| formula | system | method | remark | quadrupole coupling C_Q of ¹⁷O [MHz] |
|---|---|---|---|---|
| a-InGaZnO₄ (low density, 4.75 g/cc) | O atom (bonded to 1 In and 2 Ga at 1.81 to 2.14 Å), quenched structure 3, no defects | HSE06 on r2SCAN geometries | such values missed their lab check; a learned potential made the glass | 5.51 |